First-principles data

Within r²SCANh, Cu₂₃HgAs₇PoS₃₂ (space group Cm) is found to have a net magnetic moment μ of 0.00 μB/atom.